According to rev-vdW-DF2, NH2NH on Ir(111) at an initial Cp coverage of 1.9 nm⁻² (slab cell with a surface area of 1.61 nm²) (remark: the layer has a lower arrangement that the search missed) has a shortest N–Ir bond length between adsorbate and surface of 2.11 Å, a r(N–H) within the adsorbate of 1.03 Å and a N-N bond length of the adsorbed species of 1.45 Å.